First-principles data

| Formula | Symmetry | System | Method | Remark | Result |
|---|---|---|---|---|---|
| amorphous SiO2 with 4.1 OH per nm² | - | etch step (*O)Si(OH)3 + HF(g) → *OH + SiF(OH)3(g) (HF breaking the last Si-O back bond; once the site has reacted with 2 H2O), at the Si that starts bonded to O at 1.61, O at 1.61, O at 1.63 and O at 1.65 Å, whose 1.63 Å bond breaks, 1.45 nm² cell | r²SCAN+rVV10 | one patch of a glass that a learned potential made; one site of one small amorphous model; the surface is metastable, as it has a lower form | change in the cell's outward dipole (after the step, with any gaseous product gone, from the surface before the step) 0.17 e Å |
| InGaZnO₄ | P2/m | Li substitutional on Zn complexed with H in an interstitial position, Ga and Zn ordered in rows, charge +1, spin 1/2, about C1 symmetry, nucleus: In with 6 O at 2.14 to 2.29 Å and 1 H at 2.41 Å, 4.75 Å from the atom with the most spin | r²SCAN on HSE06 geometries | - | quadrupole coupling eQVzz/h of ¹¹⁵In 189 MHz; net spin on the atom (in its Voronoi cell) 0.000 electrons |